First-principles data

InCrBr6 in C2 by r2SCAN+U+rVV10 => number of 5s electrons per indium atom in filled states 0.9, DOS-weighted average of E − E_VBM over occupied In 5s states -5.80 eV, number of 5p electrons per indium atom in filled states 1.5, number of 3d electrons per chromium atom in filled states 4.5, DOS-weighted average of E − E_VBM over occupied Cr 3d states -2.09 eV, number of 4p electrons per bromine atom in filled states 5.3
CsH3F4 in R-3c by hybrid DFT (HSE06) => theoretical band-gap energy 9.52 eV